Crystal & Case & Functional & Remark & Anharmonic vibrational frequency in the Morse approximation [1/cm] \\
\hline
amorphous SiO2 surface model (OH coverage = 4.1 nm⁻²) & band of the O-H stretch of hydrogen-bonded OH bonded to Si (the higher in wavenumber of 2 such; one mode per cell) at the reacting site before the step O-H* + SiMe3(NMe2) → O-SiMe2(NMe2)* + CH4, lateral cell size 1.5 nm² & r²SCAN+rVV10 & such values missed their lab check in r2SCAN+rVV10; one small patch, and a learned potential made the glass; rough for a hydrogen-bonded group & 3388 \\
β-Si3N4(0001) with surface densities of 6.0 nm⁻² for NH2 and 6.0 nm⁻² for NH & band of the symmetric N-H stretch of hydrogen-bonded NH2 bonded to Si (the higher in wavenumber of 2 such; 2 modes per cell) at the reacting site after the step N-MoF5* + NH3 → N-MoF4(NH2)* + HF (earlier: MoF6 binds at N-H and loses F as HF; one surface proton had also moved), lateral cell size 1.5 nm² & r²SCAN+rVV10 & such values missed their lab check in r2SCAN+rVV10; the product may have lower forms; rough for a hydrogen-bonded group & 3366 \\
hydroxylated monoclinic HfO2(001), with 7.6 bridging OH per nm² & band of the O-H stretch of hydrogen-bonded OH bonded to two Hf (the lower in wavenumber of 2 such; one mode per cell) at the reacting site after the step O-H* + HfCl4 → O-HfCl3* + HCl, 1.1 nm² cell & r²SCAN+rVV10 & such values missed their lab check in r2SCAN+rVV10; the product may have lower forms; rough for a hydrogen-bonded group & 2737 \\
AlN(10-10), with one NH2 on each top Al and one H on each top N & band of the symmetric N-H stretch of weakly hydrogen-bonded NH2 bonded to Al and Mo (one mode per cell) at the reacting site after the step N-H* + MoO2Cl2 → N-MoO2Cl* + HCl, 0.9 nm² cell & r²SCAN+rVV10 & the product may have lower forms; rough for a hydrogen-bonded group & 3212 \\
hydroxylated α-Al2O3(0001) slab bearing 15.3 bridging OH per square nanometer of surface & band of the O-H stretch of weakly hydrogen-bonded OH bonded to two Al and Hf (2 modes per cell) at the reacting site after the step O-H* + O-HfCl3* → (O)2HfCl2* + HCl (earlier: HfCl4 binds at O-H and loses Cl as HCl), lateral cell size 1.4 nm² & r²SCAN+rVV10 & such values missed their lab check in r2SCAN+rVV10; the product may have lower forms; rough for a hydrogen-bonded group & 3478 \\